- TlO(OH) in R3m, (01-12) surface: r2SCAN+rVV10 (remark: may be polar) surface energy 0.77 J/m2
- CuBS2 in P41212, (100) surface: r2SCAN+rVV10 surface energy 0.30 J/m2
- Bi₂Rh₂Ba in P2₁/m, (101̄) surface plane: r2SCAN+rVV10 surface energy 0.97 J/m2
- AlBe₃CuO₅ in R3m, (112̄3) surface plane: r²SCAN (remark: may be polar) surface energy 1.88 J/m2